DFT results

formula & symmetry & functional & result \\
\hline
YZr4O9 & P1 & DFT (r2SCAN) & O a-axis RMS displacement at 298 K 0.075 Å; O rms displacement from equilibrium along b, ⟨u_b²⟩^(1/2), at 298 K 0.078 Å; O c-axis RMS displacement at 298 K 0.073 Å \\
GaGeAsS & P3m1 & r2SCAN+rVV10 & Ga c-axis RMS displacement at 298 K 0.125 Å; rms displacement of Ga perpendicular to c at 298 K 0.098 Å; Ge c-axis RMS displacement at 298 K 0.124 Å; rms displacement of Ge perpendicular to c at 298 K 0.095 Å; As c-axis RMS displacement at 298 K 0.118 Å; rms displacement of As perpendicular to c at 298 K 0.100 Å \\
orthorhombic CuS2F & #20 & r2SCAN+rVV10 & Cu a-axis RMS displacement at 298 K 0.079 Å; Cu rms displacement from equilibrium along b, ⟨u_b²⟩^(1/2), at 298 K 0.155 Å; Cu c-axis RMS displacement at 298 K 0.107 Å; S a-axis RMS displacement at 298 K 0.085 Å; S rms displacement from equilibrium along b, ⟨u_b²⟩^(1/2), at 298 K 0.114 Å; S c-axis RMS displacement at 298 K 0.100 Å \\
orthorhombic TbBS3 & #33 & DFT (r2SCAN) & S a-axis RMS displacement at 298 K 0.099 Å; S rms displacement from equilibrium along b, ⟨u_b²⟩^(1/2), at 298 K 0.101 Å; S c-axis RMS displacement at 298 K 0.092 Å \\